DFT results

1. As1 Ga2 In1 N2 (#156), (10-10) in-plane biaxial strain of +1.2%: SevenNet-l3i5 (machine-learned potential) volume 17 Å³/atom
2. Sr2Sc3InO8 (Cm), +2.25% biaxial strain in the (100) plane: vdW-DF3-opt1 energy relative to the unstrained cell 9.765 meV/atom, mean in-plane stress, positive in tension 5.562 GPa
3. C3 Ge1 Si4 (#25), (001) in-plane biaxial strain of +1%: PET-MAD-S 1.6 (machine-learned potential) (remark: without LO-TO splitting) top optical phonon 771 cm-1
4. Bi2 La2 P1 Sb1 Y2 (#10), biaxially strained by +2.4% in the (100) plane, cell otherwise fixed: PBEsol lowest optical phonon at the zone centre (negative if imaginary) 52.15 cm⁻¹
5. Ge1 Mg1 S4 Zn1 (#82), cell parameters taken from CdZnGeS4: r2SCAN theoretical band gap 2.8 eV
6. B3 N2 P1 (#119): GAM shear modulus (Hill average) 256.1 GPa, Young's modulus (Hill average) 574.5 GPa, elastic constant C11 577.4 GPa, elastic constant C12 37.91 GPa, elastic constant C13 119.8 GPa
7. aluminum orthotantalate (#65), cell parameters taken from GaTaO4: HSE06+BSE binding energy of the lowest direct exciton 0.644 eV, refractive index at 589 nm with excitons 2.168
8. S3 Sc4 Se1 Te3 (#5): r2SCAN lowest optical phonon at the zone centre (negative if imaginary) 18.44 cm⁻¹, mean electronic relative permittivity 10.71, long-wavelength refractive index (mean over directions) 3.272